DFT results

Compound & Space group & System & Method & Remark & Result \\
\hline
4H-SiC & - & Y at the Si position, at a cubic (k) Si lattice site, total spin moment 1 μB in the 0 charge state and 0 μB in the -1 charge state & HSE06 & such energies were too low in their lab check & vertical transition energy for radiative electron capture, initial charge state 0 1.88 eV; Franck-Condon photoionization energy for electron release from charge -1 2.77 eV; vertical optical emission energy, defect to valence band, charge -1 before capture 0.37 eV; vertical optical transition energy for hole ionization at q = 0 1.26 eV \\
monoclinic HfO2 & P21/c & Ta on Hf's site next to interstitial H, net spin 1 μB at charge -1 and 2 μB at charge -2, in a metastable form at charge -1 & HISS & the pair isn't bound at some charges; the host also self-traps holes; such values missed their lab check & vertical optical emission energy, defect to valence band, charge -2 before capture 5.00 eV \\
monoclinic ZrO2 & P21/c & As on O's site, on the O site with 3 Zr neighbours at a mean 2.09 Å, net spin 0 μB at charge +3 and 1 μB at charge +2, in a metastable form at charge +3 & DD-r2SCAN & it has rearranged away from the named sites; one charge is never the lowest (negative U); the host also self-traps holes; such values missed their lab check & vertical optical emission energy, defect to valence band, charge +2 before capture 1.53 eV; vertical optical transition energy for hole ionization at q = +3 4.69 eV \\
diamond (C) & - & Cl at a substitutional site, total spin moment of 3 μB in the 0 charge state and 2 μB in the -1 charge state & HISS & the spin is unsure; such values missed their lab check & vertical transition energy for radiative electron capture, initial charge state 0 0.96 eV; Franck-Condon photoionization energy for electron release from charge -1 1.94 eV; vertical optical emission energy, defect to valence band, charge -1 before capture 4.08 eV; vertical optical transition energy for hole ionization at q = 0 5.06 eV \\
3C-GaP & - & Ga vacancy, total spin moment of 2 μB in the -1 charge state and 1 μB in the -2 charge state & HSE06 & such energies were too low in their lab check & vertical transition energy for radiative electron capture, initial charge state -1 1.20 eV; Franck-Condon photoionization energy for electron release from charge -2 1.63 eV; vertical optical emission energy, defect to valence band, charge -2 before capture 0.63 eV; vertical optical transition energy for hole ionization at q = -1 1.06 eV \\
β-Ga₂O₃ & #12 & Hf-vacancy pair (Hf_Ga–V_O), on the 6-fold O-coordinated Ga site (mean Ga–O 2.00 Å) and the 4-fold Ga-coordinated O site (mean O–Ga 2.01 Å), magnetic moment 1 μB in the +2 charge state and 0 μB in the +1 state, metastable configuration for charges +2 and +1 & HISS & one charge is never the lowest (negative U); the pair isn't bound at some charges; the host also self-traps holes; such values missed their lab check & vertical optical emission energy, defect to valence band, charge +1 before capture 1.64 eV; vertical optical transition energy for hole ionization at q = +2 4.35 eV \\
diamond cubic Si & Fd-3m & Se on Si's site next to interstitial Ni, net spin 0 μB at charge +2 and 1 μB at charge +1 & r2SCAN & such energies were too low in their lab check & vertical transition energy for radiative electron capture, initial charge state +2 0.60 eV; Franck-Condon photoionization energy for electron release from charge +1 0.69 eV; vertical optical emission energy, defect to valence band, charge +1 before capture 0.09 eV; vertical optical transition energy for hole ionization at q = +2 0.18 eV \\
InGaZnO₄ & #10 & Si-vacancy pair (Si_Ga–V_In), cations ordered, In site, first shell of 6 O with mean distance 2.19 Å, m_tot = 2 μB at q = +2 and 1 μB at q = +1 & DD-r2SCAN & the same atoms are lower as another defect; such values missed their lab check & vertical transition energy for radiative electron capture, initial charge state +2 1.59 eV; Franck-Condon photoionization energy for electron release from charge +1 4.07 eV; vertical optical transition energy for hole ionization at q = +2 2.49 eV \\
wurtzite AlN & - & Na at the Al position, total spin moment of 3 μB in the +1 charge state and 2 μB in the 0 charge state & HSE06 & the spin is unsure; such energies were too low in their lab check & vertical transition energy for radiative electron capture, initial charge state +1 4.13 eV; Franck-Condon photoionization energy for electron release from charge 0 5.29 eV; vertical optical emission energy, defect to valence band, charge 0 before capture 0.31 eV; vertical optical transition energy for hole ionization at q = +1 1.46 eV \\
c-In₂O₃ & - & H-O pair (Hᵢ–Oᵢ), overall spin moment 1 μB when the defect charge is +2, 0 μB when it is +1, metastable arrangement when it is +2 & r2SCAN & the pair isn't bound at some charges; one charge would lose its carrier to a band; such energies were too low in their lab check & vertical transition energy for radiative electron capture, initial charge state +2 0.96 eV \\
anatase TiO₂ & - & N at the O position, overall spin moment 1 μB when the defect charge is +4, 2 μB when it is +3, metastable arrangement when it is +4 & HISS & it has rearranged away from the named sites; one charge is never the lowest (negative U); the host also self-traps holes; such values missed their lab check & vertical optical emission energy, defect to valence band, charge +3 before capture 0.16 eV \\